Crystal, Symmetry, Case, Theory, Workfunction [eV]
magnesium vanadium nitride MgVN2, "R-3m, No. 166", "(10-10) face, 5.8 Å thick film", r²SCAN+D3(BJ)-ATM, 4.06
ordered Ta0.5Nb0.5Co, "P2_1/m, No. 11", "(010) face, 3.9 Å thick film", DFT-PBEsol, 4.59